At the HSE06-D3(BJ)//r2SCAN+rVV10 with a CCSD(T) cluster correction level, the etch step (*O)SiF3 + HF(g) → *OH + SiF4(g) (HF breaking the last Si-O back bond; once the site has reacted with 1 HF) on F-covered SiO$_2$(0001) (α-quartz, 9.7 F/nm²) (periodic slab with a lateral area of 1.44 nm²) (remark: not checked against measurements) shows a reactant adsorption energy (negative if bound) of -0.23 eV, an overall reaction energy (isolated reactants to isolated products) of -0.11 eV, a final-state energy relative to the separated reactants (products still adsorbed) of -0.50 eV and a desorption energy of the gas-phase product of 0.39 eV.

At the PBE0-D3(BJ)//ωB97X-D3(BJ) level, a ligand-transfer intermediate in the gas-phase reaction AlF$_3$ + TiCl$_4$ → AlClF$_2$ + TiCl$_3$F (in the singlet state, with the new bonds and those yet to be cleaved) (remark: not checked against measurements) shows an enthalpy minus the summed enthalpies of the isolated reactants, all at 298 K of -90.3 kJ/mol.

According to transition-state theory on rev-vdW-DF2//r2SCAN+rVV10, the reaction [C4H11N]* + HfCl4 → [C4H11N]·HfCl4* at a full inhibitor layer of butylamine (bound by BuNH2 → C4H11N*; 1.7 per nm²) on a-Si$_3$N$_4$ with 4.3 NH$_2$/nm² and 4.3 NH/nm² (A = 1.16 nm², P = 10 Pa) (remark: not checked against measurements; an unconfirmed saddle; its edge-sharing tetrahedra may be unusually reactive; one patch of a glass that a learned potential made; the reference layer relaxed to a lower form; the slab has a lower form; with estimated vibrations) has a log10(k/s⁻¹) from the adsorbed state at 250 °C of -1.2.

According to r2SCAN with half a core hole, an O atom (of a hydroxyl; neighbours In at 2.19 Å (which has 6 O), In at 2.29 Å (6 O), In at 2.33 Å (6 O); H at 0.992 Å; 0.99 Å from the defect) at interstitial H (charge +1; as a hydroxyl; nearest metals In at 2.7 Å, In at 2.8 Å, In at 2.8 Å, In at 3.0 Å and In at 3.0 Å) in amorphous In-Ga oxide (In:Ga = 3:1) (1 eV broadening, energy scale calibrated to ZnO's measured peak) (remark: not checked against measurements; a learned potential made the glass; includes a lasting rearrangement of the glass) has a cross section at the 1st of 2 maxima in the O K-edge NEXAFS spectrum of 0.65 Mb and an O K-edge absorption cross section at the 2nd of 2 peaks of 1.68 Mb.

At the ωB97M-V with measured sublimation enthalpies level, the reaction Ir(EtCp)(chd)(g) + 29/2 O2(g) → Ir(s) + 13 CO2(g) + 11/2 H2(g) + 3 H2O(g) (chd: 1,3-cyclohexadiene) (remark: this method missed its lab check) shows a heat of reaction at 298 K (ΔH) of -60.98 eV.

According to HSE06 on r2SCAN geometries, an O atom (bonded to 4 Zn; 3.03 Å from the defect) at an O vacancy (charge +2; the missing O was bonded to 4 Zn; nearest metals Zn at 2.4 Å, Zn at 2.5 Å, Zn at 2.5 Å, Zn at 2.7 Å and Zn at 3.6 Å) in amorphous Ga-Zn-O with Ga:Zn = 1:5 (remark: such values missed their lab check; a learned potential made the glass) has a ¹⁷O QCC (C_Q) of 3.12 MHz.

According to optB88-vdW//rev-vdW-DF2, the reaction SiH2F2* → SiH2F* + F* on Si-terminated MnP-type RhSi(011) (axes b < a < c) (remark: not checked against measurements) has a surface reaction energy ΔE, each adsorbate in its own cell of -0.89 eV.

At the r²SCAN level, Si on Zr's site at the I2 stacking fault on (0001) in Zr (space group P63/mmc) (remark: not checked against measurements) shows a segregation energy at the site closest to the fault plane (negative = bound) of -0.395 eV.